{"compound": "TiSnPtS6", "space_group": "R3", "system": "+2% biaxial strain in the (0001) plane, other dimensions held", "method": "r²SCAN+D3(BJ)", "m_e* [m0]": 1.23}